Calculated properties

SbVO₄ (I4₁/a, #88) was studied in DFT (PBEsol), where its formation energy equals -1.91 eV atom⁻¹.
Cd3Hg4STe6 (Cm) was studied in hybrid DFT (HSE06), where its formation energy equals -0.40 eV atom⁻¹.
BiSnTi₄N₂ (P6̄m2, #187) was studied in DFT (r2SCAN), where its formation energy equals -1.06 eV atom⁻¹.
Within DFT (r2SCAN), Rh₃TiSc₂ (P4/mmm, #123) is found to have a formation energy of -0.98 eV atom⁻¹.
Ta2W3C5 (P-6m2) was studied in DFT (PBEsol), where its formation energy equals -0.25 eV atom⁻¹.
Within DFT (LDA), Sn2STe (Pmc21) is found to have a formation energy of -0.36 eV atom⁻¹.
Within r2SCAN+D3(BJ), Pt₄HfS₄Se₆ (Cm, #8) is found to have a formation energy of -0.67 eV atom⁻¹.
CoAuO₂ (R3̄m, #166) was studied in r2SCAN+rVV10, where its formation energy equals -0.98 eV atom⁻¹.
Ag₄SiCO₆ (Pm, #6) was studied in SevenNet-0 (machine-learned potential), where its formation energy equals -1.05 eV atom⁻¹.
Within MACE-MPA-0 (machine-learned potential), ReSr₃O₆ (I4/m, #87) is found to have a formation energy of -2.57 eV atom⁻¹.
InCdZn₂Zr₈C₄ (Imm2, #44) was studied in SevenNet-l3i5 (machine-learned potential), where its formation energy equals -0.62 eV atom⁻¹.
Ba2CoNiGa4 (P-1) was studied in hybrid DFT (HSE06) (remark: doubtful: it includes the strain energy of another functional's geometry), where its formation energy equals -0.29 eV atom⁻¹.
W4Mo2C3 (Cm) was studied in r2SCAN+rVV10 (remark: doubtful: it includes the strain energy of another functional's geometry), where its formation energy equals -0.08 eV atom⁻¹.
Within DFT (PBEsol), TiHfN₂Se (C2/m, #12) is found to have a formation energy of -1.55 eV atom⁻¹.
Within TPSS, Ta₂TlRb₃S₂Br₁₀ (Pmm2, #25) (remark: doubtful: it includes the strain energy of another functional's geometry) is found to have a formation energy of -1.27 eV atom⁻¹.
Within DFT (r2SCAN), Na₄Rb₂AsP (Pmm2, #25) is found to have a formation energy of -0.45 eV atom⁻¹.
Within DFT (PBEsol), Ga₄Cu₈Mn₂TiHf (I4/mmm, #139) is found to have a formation energy of -0.13 eV atom⁻¹.
Zn₄NiPtScLa (Amm2, #38) was studied in DFT (LDA) (remark: doubtful: it includes the strain energy of another functional's geometry), where its formation energy equals -0.48 eV atom⁻¹.
Within DFT (r2SCAN), Ga₆Hg₃AgBa₂ (P6̄m2, #187) is found to have a formation energy of -0.26 eV atom⁻¹.
WLiNa₃O₅ (P1̄, #2) was studied in DFT (PBEsol), where its formation energy equals -2.08 eV atom⁻¹.
Within DFT (LDA), SnHf₂S₅Se (Cm, #8) (remark: doubtful: it includes the strain energy of another functional's geometry) is found to have a formation energy of -1.22 eV atom⁻¹.
Within r2SCAN+rVV10, Rb2ZrCl2I4 (C2/m) is found to have a formation energy of -1.88 eV atom⁻¹.
NiCu₃Te₄ (P4̄3m, #215) was studied in DFT (r2SCAN), where its formation energy equals -0.06 eV atom⁻¹.
TiLiCsF₆ (P312, #149) was studied in DFT (r2SCAN), where its formation energy equals -3.53 eV atom⁻¹.